First-principles data

amorphous form of InGaZnO4, Ga atom (with a share of the trapped electrons; neighbours O at 1.85, 1.86 and 1.93 Å; nearest metal Zn at 2.50 Å; 2.21 Å from the defect) at interstitial H (charge -1; as a hydroxyl; nearest metals Ga at 2.2 Å, Zn at 2.3 Å, Ga at 2.7 Å, Ga at 2.7 Å and In at 3.0 Å) by r2SCAN ΔSCF (remark: not checked against measurements; a learned potential made the glass; metals trap two of the electrons, and in HSE06 such forms are almost never as stable as charge +1; without the cell's charged background, about 0.2 eV higher per unit of positive charge) => core-level Ga 2p binding-energy shift (relative to its element's mean in the defect-free film) -0.35 eV